First-principles data

| compound | symmetry | case | functional | result |
|---|---|---|---|---|
| Cs10Ge4MoS16 | Cm | (001) surface | r²SCAN | specific surface energy 0.1 J/m^2 |
| InGaS<sub>3</sub> | No. 36 | (010)-oriented surface | r2SCAN+rVV10 | specific surface energy 0.1 J/m^2 |
| Cu<sub>3</sub>PdSbSe<sub>5</sub> | No. 1 | - | r2SCAN+rVV10 | ΔE<sub>f</sub> -0.2 eV atom⁻¹ |
| CoGaNbS<sub>4</sub> | No. 6 | - | r2SCAN+rVV10 | calculated VBM–CBM gap 0.0 eV |
| BaSrBi2OSe4 | P21/m | - | r²SCAN | ΔE<sub>f</sub> -1.5 eV atom⁻¹ |
| InVO<sub>4</sub> | No. 88 | - | GGA-PBEsol | ΔE<sub>f</sub> -2.0 eV atom⁻¹ |
| ZrTa<sub>2</sub>C<sub>2</sub> | No. 166 | spin polarisation off | r²SCAN | mass density 11.73 g/cm^3; crystal binding energy relative to isolated atoms 8.20 eV atom⁻¹; total DOS at the Fermi energy 0.187 per eV per atom |
| YCoSi<sub>2</sub> | No. 166 | - | r²SCAN | ΔE<sub>f</sub> -0.7 eV atom⁻¹ |